DFT results

r2SCAN+SOC run on BaMg4Ge2Si (P4/mmm), neutral vacancy on the Ge sublattice, cell size N_atoms = 32 finished: D(E) averaged from about 0.4 eV below to about 0.4 eV above E_F = 0.143 states/eV per atom
r2SCAN run on Fe7Ni (I4/mmm), neutral Ni-on-Fe antisite (site 2 of 3), 32-atom cell, Fe-rich finished: E_form = 0.34 eV
r2SCAN run on Au3SnBi2 intermetallic (Fmmm) finished: Debye temperature from elastic wave velocities = 131.0 K
r2SCAN run on NiSe (nickel selenide) (P63/m), (0001) face, 7.5 Å thick finished: work function φ = 4.86 eV
LDA run on ordered GaTe0.375Se0.5S0.125 (P1), Te-site Bi (site 1 of 3), 1 out of 6 (remark: doubtful: it includes the strain energy of another functional's geometry) finished: substitution energy = 1.26 eV
rMS-RPBEl run on Ca2GaAl2 intermetallic (C2/m), Ga-site Sn, 1 out of 6 finished: D(E) averaged from about 0.4 eV below to about 0.4 eV above E_F = 0.407 states/eV per atom
SevenNet-l3i5 (machine-learned potential) run on Pd3PtIn4 intermetallic (Im-3m) finished: formation energy per atom = -0.48 eV atom⁻¹
PBEsol run on NiCu intermetallic (C2/m), (001) face, 12.7 Å thick finished: D(E) averaged from about 0.2 eV below to about 0.2 eV above E_F = 1.172 states/eV per atom, largest atomic spin magnetic moment = 0.334 Bohr magnetons
PBEsol run on ZnTe (P6422), (11-20) surface, 9.2 Å film finished: CBM depth below vacuum = 4.17 eV [expt.: ZnTe (cubic, F-43m): electron affinity = 3.5 eV]
PBEsol run on HfPtNiZn (I-4m2), Zr substituting for Hf, 1 in 8 finished: D(E) averaged from about 0.4 eV below to about 0.4 eV above E_F = 0.500 states/eV per atom
r2SCAN run on Zr3InN2 (zirconium indium nitride) (P63/mmc), N-site P, 1 out of 12 finished: D(E) averaged from about 0.4 eV below to about 0.4 eV above E_F = 0.441 states/eV per atom
HISS run on MnSbTe (P3m1) finished: largest atomic spin magnetic moment = 4.039 Bohr magnetons
r2SCAN run on TlCrC2O6 (R-3), neutral O vacancy, 30-atom cell finished: M_tot per cell = 9 Bohr magnetons, largest atomic spin magnetic moment = 2.639 Bohr magnetons
r2SCAN run on paramontroseite VO2, vanadium-site Ru, Ru doping level: 12.5% (remark: doubtful) finished: D(E) averaged from about 0.4 eV below to about 0.4 eV above E_F = 0.382 states/eV per atom, spin polarization P close to the Fermi level = 96.94 %, M_tot per cell = 5 Bohr magnetons, largest atomic spin magnetic moment = 0.998 Bohr magnetons
HSE06 run on Sr2Rh4InAs3 (strontium rhodium indium arsenide) (P-4m2), neutral vacancy on the Rh sublattice (site 1 of 3), 30-atom cell, μ_i = μ_i(pure element) (remark: doubtful: it includes the strain energy of another functional's geometry) finished: E_form = 1.39 eV
r2SCAN run on Cs3CoH6 (cesium cobalt hydride) (Fm-3m), (110) face, 9.3 Å thick finished: E_surf = 0.36 J/m^2
TM run on La2Ir3PdAl4 intermetallic (P-4m2), Pd-site Au, 1 out of 4 finished: D(E) averaged from about 0.4 eV below to about 0.4 eV above E_F = 0.661 states/eV per atom
AM05 run on CoNiGe2 (Pmn21), (010) surface, 5.3 Å film (remark: doubtful: it includes the strain energy of another functional's geometry) finished: E_surf = 2.41 J/m^2
PBEsol run on MnAu3Cu4 (Pmma), Zn substituting for Mn, 1 in 4 finished: substitution energy = -0.68 eV
r2SCAN+SOC run on Ti2SiMoC4 (P3m1), neutral vacancy on the Mo sublattice (site 1 of 2), 48-atom cell, μ_i = μ_i(pure element) (remark: doubtful: it includes the strain energy of another functional's geometry) finished: E_form = 2.22 eV
HSE06 run on Ti3AgTe6 (titanium silver telluride) (R-3), (11-20) face, 13.1 Å thick finished: work function φ = 5.06 eV
PBEsol run on ordered CuAlSeTe0.5S0.5 (P1) (remark: doubtful) finished: ε_s = 10.5
PBEsol run on Y6VO12 (yttrium vanadium oxide) (R-3), neutral interstitial Cu atom, 38-atom cell, μ_i = μ_i(pure element) finished: E_form = -0.94 eV
HSE06 run on Ca3MgMo4O16 (calcium magnesium molybdenum oxide) (C2) finished: calculated band gap = 4.15 eV